DFT results

crystal & symmetry & functional & net spin moment [Bohr magnetons per atom] \\
\hline
CsSrFe2Br8 & P-1 & r2SCAN+U+rVV10 & 0.00 \\
Co2O3 & Pbcn & r2SCAN+U & 0.00 \\
CuCsAsO₄ & C2/m, No. 12 & r2SCAN+U & 0.00 \\
Mo₃V₂Ti₂ & C2/m, No. 12 & r2SCAN meta-GGA & 0.00 \\
C₁₀H₁₄N₈NiO₂ & C2/m, No. 12 & r2SCAN+rVV10 & 0.06 \\
CoBeSi₂O₆ & Ibam, No. 72 & r2SCAN+U & 0.00 \\
RuRh₂O₆ & P4₂/mnm, No. 136 & r2SCAN meta-GGA & 0.00 \\
Cu₂RhY₈ & C2/m, No. 12 & r2SCAN meta-GGA & 0.06 \\